Computed values

* ordered In0.6Al0.4As0.8Sb0.2 in P1, Ge dopant on an In site (GeIn) (site 1 of 3), on 1 of 9 sublattice sites: PET-OMAD-S (machine-learned potential) substitution energy E_sub 0.67 eV
* RuBiO3 in R3c, Sn dopant on a Bi site (SnBi), on 1 of 6 sublattice sites: r2SCAN substitution energy E_sub -0.37 eV